| Compound | Space group | Theory | Average electronic part of the relative permittivity |
|---|---|---|---|
| barium hafnium zirconium oxide Ba2HfZrO6 | No. 123 | DFT (PBEsol) | 4.839 |